DFT results

We ran harmonic transition-state theory on optB88-vdW//rev-vdW-DF2 on the reaction Ir(CH2CHCH2)(CO)3* → Ir(CH2CCH2)(CO)3* + H* on Ir(211) precovered with 7.7 O per nm² (1.82 nm² cell) (remark: the same calculation in rev-vdW-DF2 missed its lab check on clean surfaces' barriers; an adsorbed state may be short-lived; it may split as it lands; the barrier may be too high, as the path starts above the reactants' lowest state; may be too fast, as any rise to the separated fragments isn't counted) and found that its decadic logarithm of the forward rate coefficient in s⁻¹ at 200 °C is 4.0, its decadic logarithm of the forward rate coefficient in s⁻¹ at 300 °C is 5.6 and its decadic logarithm of the forward rate coefficient in s⁻¹ at 400 °C is 6.7. We ran harmonic transition-state theory on optB88-vdW//rev-vdW-DF2 on the reaction AlH3(N(CH3)3)* → AlH3* + N(CH3)3* on Rh(111) precovered with 2.5 Me-amd per nm² (1.57 nm² cell, Me-amd: N,N'-dimethylacetamidinate) (remark: the same calculation in rev-vdW-DF2 missed its lab check on clean surfaces' barriers; it may split as it lands; no saddle, and the path may rise further; may be too fast, as any rise to the separated fragments isn't counted) and found that its decadic logarithm of the forward rate coefficient in s⁻¹ at 200 °C is 3.1, its decadic logarithm of the forward rate coefficient in s⁻¹ at 300 °C is 5.1 and its decadic logarithm of the forward rate coefficient in s⁻¹ at 400 °C is 6.6.